r²SCAN run on alpha-quartz silicon(IV) oxide (P3221), C_Si finished: shortest C–O separation, defect charge +1 = 1.27 Å, distance of the C atom from the lattice site, charge +1 = 0.72 Å, shortest C–O separation, defect charge -2 = 1.43 Å, distance of the C atom from the lattice site, charge -2 = 0.22 Å
DD-RSH-CAM run on Pb2ZrTiO6 (lead zirconate titanate 50/50) (R3m), C_Zr (remark: this charge state isn't settled) finished: shortest C–O separation, defect charge +2 = 1.26 Å, distance of the C atom from the lattice site, charge +2 = 1.01 Å, shortest C–O separation, defect charge 0 = 1.27 Å, distance of the C atom from the lattice site, charge 0 = 0.92 Å, shortest C–O separation, defect charge -2 = 1.26 Å, distance of the C atom from the lattice site, charge -2 = 0.53 Å
DD-RSH-CAM run on bixbyite In2O3 (Ia-3), interstitial C (remark: this charge state isn't settled) finished: shortest C–O separation, defect charge +4 = 1.26 Å, shortest C–O separation, defect charge +2 = 1.27 Å
r²SCAN run on ferroelectric lithium metatantalate (R3c), C_Li finished: shortest C–O separation, defect charge +3 = 1.30 Å, distance of the C atom from the lattice site, charge +3 = 0.63 Å, shortest C–O separation, defect charge +1 = 1.19 Å, distance of the C atom from the lattice site, charge +1 = 0.54 Å
HSE run on B-ditantalum pentoxide (C2/c), C_O, 8f position, CN = 2 (Ta), average neighbour distance 1.92 Å (remark: this charge state isn't settled) finished: shortest C–O separation, defect charge +6 = 1.27 Å, distance of the C atom from the lattice site, charge +6 = 1.61 Å, shortest C–O separation, defect charge +4 = 1.27 Å, distance of the C atom from the lattice site, charge +4 = 1.64 Å, shortest C–O separation, defect charge +2 = 1.28 Å, distance of the C atom from the lattice site, charge +2 = 0.87 Å
r²SCAN run on monoclinic hafnium(IV) oxide (P21/c), C_Hf (remark: this charge state isn't settled) finished: shortest C–O separation, defect charge +3 = 1.28 Å, distance of the C atom from the lattice site, charge +3 = 1.34 Å, shortest C–O separation, defect charge +1 = 1.28 Å, distance of the C atom from the lattice site, charge +1 = 1.31 Å, shortest C–O separation, defect charge 0 = 1.28 Å, distance of the C atom from the lattice site, charge 0 = 1.30 Å
DD-RSH-CAM run on anatase (titanium(IV) oxide), C_Ti (remark: this charge state isn't settled) finished: shortest C–O separation, defect charge +4 = 1.26 Å, distance of the C atom from the lattice site, charge +4 = 1.21 Å, shortest C–O separation, defect charge +3 = 1.25 Å, distance of the C atom from the lattice site, charge +3 = 1.19 Å, shortest C–O separation, defect charge 0 = 1.26 Å, distance of the C atom from the lattice site, charge 0 = 1.19 Å
r²SCAN run on α-tellurium(IV) oxide (P41212), C_i (remark: this charge state isn't settled) finished: shortest C–O separation, defect charge +4 = 1.27 Å, shortest C–O separation, defect charge +2 = 1.27 Å, shortest C–O separation, defect charge 0 = 1.19 Å, shortest C–O separation, defect charge -1 = 1.25 Å, shortest C–O separation, defect charge -2 = 1.36 Å
HSE run on rutile germanium(IV) oxide (P42/mnm), C_Ge (remark: this charge state isn't settled) finished: shortest C–O separation, defect charge +4 = 1.29 Å, distance of the C atom from the lattice site, charge +4 = 1.00 Å, shortest C–O separation, defect charge +3 = 1.37 Å, distance of the C atom from the lattice site, charge +3 = 0.71 Å, shortest C–O separation, defect charge +1 = 1.28 Å, distance of the C atom from the lattice site, charge +1 = 1.08 Å
r²SCAN run on tetragonal barium metatitanate, C_O, at the 2c position, 2 × Ti at ⟨d⟩ = 1.99 Å (remark: the perfect host is probably unstable at 0 K) finished: shortest C–O separation, defect charge +4 = 1.28 Å, distance of the C atom from the lattice site, charge +4 = 1.01 Å, shortest C–Ti separation, defect charge -2 = 1.89 Å, distance of the C atom from the lattice site, charge -2 = 0.02 Å
HSE run on HfZrO4 (hafnium zirconate) (P21), C_i, atomically ordered alloy finished: shortest C–O separation, defect charge +4 = 1.27 Å, shortest C–O separation, defect charge +2 = 1.28 Å, shortest C–O separation, defect charge +1 = 1.35 Å, shortest C–O separation, defect charge 0 = 1.30 Å, shortest C–O separation, defect charge -1 = 1.39 Å, shortest C–O separation, defect charge -2 = 1.47 Å
DD-RSH-CAM run on sapphire (aluminum(III) oxide), C_O finished: shortest C–O separation, defect charge +4 = 1.30 Å, distance of the C atom from the lattice site, charge +4 = 1.42 Å, shortest C–Al separation, defect charge 0 = 1.94 Å, distance of the C atom from the lattice site, charge 0 = 0.11 Å, shortest C–Al separation, defect charge -1 = 1.89 Å, distance of the C atom from the lattice site, charge -1 = 0.03 Å
DD-RSH-CAM run on hafnon (hafnium(IV) silicate), C_Si (remark: this charge state isn't settled) finished: shortest C–O separation, defect charge -2 = 1.39 Å, distance of the C atom from the lattice site, charge -2 = 1.24 Å
r²SCAN run on alpha-gallium sesquioxide (R-3c), C_Ga finished: shortest C–O separation, defect charge +1 = 1.30 Å, distance of the C atom from the lattice site, charge +1 = 0.82 Å
HSE run on WO3 (tungstia) (P21/c), C_O, occupying 4e with 2 W neighbours at an average 1.97 Å (remark: this charge state isn't settled) finished: shortest C–O separation, defect charge +6 = 1.27 Å, distance of the C atom from the lattice site, charge +6 = 2.50 Å, shortest C–O separation, defect charge +5 = 1.27 Å, distance of the C atom from the lattice site, charge +5 = 2.50 Å
DD-RSH-CAM run on wurtzite BeO (P63mc), C on O's site (remark: this charge state isn't settled) finished: shortest C–O separation, defect charge +6 = 1.39 Å, distance of the C atom from the lattice site, charge +6 = 1.60 Å, shortest C–O separation, defect charge +4 = 1.28 Å, distance of the C atom from the lattice site, charge +4 = 1.59 Å, shortest C–O separation, defect charge +3 = 1.23 Å, distance of the C atom from the lattice site, charge +3 = 0.77 Å
HSE run on monoclinic zirconium(IV) oxide, C_O, Wyckoff position 4e, coordinated by 3 Zr and 1 O at an average distance of 2.21 Å (remark: this charge state isn't settled) finished: shortest C–O separation, defect charge +1 = 1.42 Å, distance of the C atom from the lattice site, charge +1 = 1.01 Å, shortest C–Zr separation, defect charge -1 = 2.10 Å, distance of the C atom from the lattice site, charge -1 = 0.29 Å, shortest C–Zr separation, defect charge -2 = 2.01 Å, distance of the C atom from the lattice site, charge -2 = 0.31 Å
HSE run on rutile tin(IV) oxide, C_Sn finished: shortest C–O separation, defect charge +1 = 1.29 Å, distance of the C atom from the lattice site, charge +1 = 1.23 Å, shortest C–O separation, defect charge 0 = 1.29 Å, distance of the C atom from the lattice site, charge 0 = 1.22 Å
DD-RSH-CAM run on ferroelectric lithium metaniobate (R3c), C_Nb finished: shortest C–O separation, defect charge +3 = 1.24 Å, distance of the C atom from the lattice site, charge +3 = 1.28 Å, shortest C–O separation, defect charge +2 = 1.24 Å, distance of the C atom from the lattice site, charge +2 = 1.28 Å, shortest C–O separation, defect charge -1 = 1.28 Å, distance of the C atom from the lattice site, charge -1 = 1.05 Å
r²SCAN run on cubic perovskite strontium titanium trioxide, C_Ti finished: shortest C–O separation, defect charge +4 = 1.29 Å, distance of the C atom from the lattice site, charge +4 = 1.05 Å, shortest C–O separation, defect charge 0 = 1.29 Å, distance of the C atom from the lattice site, charge 0 = 1.03 Å